Task: estimate the DFT (LDA) result for sulvanite (VCu3S4) (remark: doubtful: it includes the strain energy of another functional's geometry).
Answer: E_f -0.70 eV/atom

Task: estimate the PET-OMAD-S (machine-learned potential) result for SnGe3 (Fmm2).
Answer: B0 51 GPa

Q: What does DFT (PBE) give for a neutral Li-on-Sn antisite in Li4Mg2PbSn (R-3m) (32-atom cell, from the pure elements) (remark: doubtful)?
A: The formation enthalpy is 1.30 eV.

Q: What does DFT (r2SCAN) give for a neutral nitrogen vacancy (VN) (next to 3 Mo and 3 Ta) in TaMo2WN4 (P-6m2, No. 187) (32-atom cell, chemical potentials of the pure elements)?
A: The formation enthalpy is 3.30 eV.

Task: estimate the DFT (PBEsol) result for O3-CrKS2(11-20) (5.4 Å thin film).
Answer: magnetization M 0.52 μB/atom

Task: estimate the PET-OMat-S+D3(BJ) (machine-learned potential) result for PbSnI4 (P2/m).
Answer: B0 13 GPa

Task: estimate the RPBE result for SnSi(100) (I-4m2, No. 119) (13.4 Å thin film).
Answer: electron work function 3.95 eV

Q: What does GFN1-xTB (tight binding) give for In2AlGaN4 (Pm)?
A: The ω_max(Γ) of the simulation cell is 496.0 cm⁻¹.

Q: What does DFT (PBEsol) give for FeB(001) (Cmcm, No. 63) (5.9 Å thin film)?
A: The electronic DOS in a window of about ±0.2 eV centered on the Fermi energy is 0.786 states/eV per atom, the spin polarization near the Fermi level is -51.34 % and the highest spin magnetic moment among all atomic sites is 1.627 μ_B.

Task: estimate the DFT (LDA) result for a neutral zirconium vacancy (VZr) in Ni3Sn-type Ni3Zr (Ni-rich limit, 24-atom supercell) (remark: doubtful: it includes the strain energy of another functional's geometry).
Answer: formation enthalpy 3.90 eV

Q: What does DFT (PBE) give for a (001) film of MnO (about 11 Å thick, with Cu for the outermost Mn)?
A: The average nearest-neighbor distance ⟨dNN⟩ is 2.029 angstrom, the thickness t measured between outermost atomic centres is 8.813 angstrom and the substituent–host nearest-neighbor distance in the film is 2.229 angstrom.

Q: What does DFT (LDA) give for Al2O3(11-20) (R3m, No. 160) (7.5 Å thin film)?
A: The ionization potential is 7.03 eV.